Calculated properties

hydroxylated bixbyite In2O3(111), with 3.4 bridging OH per nm², F atom (in F5Mo; bonded to Mo, and to In of the surface) of reacted MoF6 (split into F5MoO (with O from the slab, on In) and F (on In)), coverage 0.56 per nm² by r2SCAN+rVV10 (remark: other products may be lower) -> d(F–Mo) 2.12 angstrom, fluorine–indium bond distance to the surface 2.11 angstrom, perpendicular height above the outermost heavy atom of the adsorbate-free substrate 0.4 angstrom